Calculated properties

Compound & Space group & System & Theory & Remark & Result \\
\hline
Mg8Rh3Au & C2/m & - & PET-MAD-S 1.6 (machine-learned potential) & - & isotropic shear modulus μ (Hill approximation) 40.56 GPa; Young's modulus (Voigt–Reuss–Hill average) 103.5 GPa; highest Γ-point phonon frequency of the simulation cell 345.2 cm⁻¹; enthalpy of mixing ΔH$_{mix}$ from the I4/mmm end members Mg$_{2}$Rh and Mg$_{2}$Au 5.069 meV/atom; polycrystalline Poisson's ratio ν (Hill average) 0.276; isotropic aggregate V$_{P}$ 4.805 km/s \\
TiPdNi$_{4}$ & F$\bar{4}$3m & neutral antisite titanium on the palladium sublattice, supercell size: 24 atoms & r2SCAN & - & near-Fermi-level density of states (DOS, window half-width ≈ 0.4 eV) 0.874 states/eV per atom \\
pyrite-type SnO$_{2}$ & Pa$\bar{3}$ & zinc-on-tin substitution, site fraction 1/16 & r2SCAN & - & lattice parameter a 5.094 Å; average bond length at the dopant site (6 nearest neighbors) 2.078 Å; volume change per atom -0.416 % \\
In$_{2}$CrAlO$_{6}$ & R3 & - & PBEsol & - & bulk modulus B$_{0}$ 185 GPa \\
BaLaNO & Pca2$_{1}$ & (100)-oriented surface, film thickness 11.1 Å & PBEsol & - & EA 1.3 eV \\
ZnCN$_{2}$ & I$\bar{4}$2d & (110)-oriented surface, film thickness 12.4 Å & HSE06 & - & surface energy per unit area 0.3 J/m^2 \\
SrBi$_{2}$Al$_{2}$O$_{7}$ & R32 & tin-on-bismuth substitution, site fraction 1/8 & TASK & - & total magnetic moment per cell 0.998 μB; largest local magnetic moment (spin contribution) 0.347 μB \\
CoNi2Zn & I4/mmm & (100) surface, 3.5 Å film & r2SCAN & - & net magnetic moment μ 0.8 μB per atom \\
BaCa$_{2}$Au$_{2}$ & I4/mmm & (100)-oriented surface, film thickness 4.8 Å & r²SCAN+SOC & - & computed energy band gap 0.0 eV \\
Ca2Rh3As & R-3m & neutral As-on-Rh antisite, 24-atom cell, from the pure elements & SOGGA & doubtful: it includes the strain energy of another functional's geometry & defect formation energy -0.3 eV \\
LaZr$_{2}$Sn & Cmcm & - & PET-OMat-S (machine-learned potential) & without LO-TO splitting & highest Γ-point phonon frequency 192 cm⁻¹ \\
Zn$_{2}$SiO$_{4}$-V & - & silver-on-zinc substitution (site 2 of 3), site fraction 1/8 & BEEF-vdW & - & total magnetic moment per cell 0.999 μB; largest local magnetic moment (spin contribution) 0.428 μB \\